Compound	Space group	Case	Theory	Result
CaSnF6	No. 148	O-for-F substitution	r²SCAN with HSE06 band edges	300 K emission peak width (FWHM) for capture of a VBM hole by the -1 charge state 0.78 eV
V0.5Ir0.5O2	P42/mnm	random alloy	r²SCAN+U	site-averaged size of the atomic-sphere spin moment on iridium 0.21 μ_B; site-averaged size of the atomic-sphere spin moment on vanadium 0.94 μ_B